First-principles data

## a-InGaZnO4 model prepared by cooling at 270 K/ps, O atom (bonded to 1 In, 1 Ga and 1 Zn; 2.83 Å from the defect) at an O vacancy (charge 0; the missing O was bonded to 2 In and 1 Ga; nearest metals Ga at 1.6 Å, In at 1.7 Å, In at 2.5 Å, In at 3.5 Å and In at 3.5 Å)
r2SCAN results
remark: such values missed their lab check; a learned potential made the glass
electric quadrupole coupling constant C_Q of the O-17 nucleus: 5.35 MHz
electric field gradient asymmetry parameter: 0.36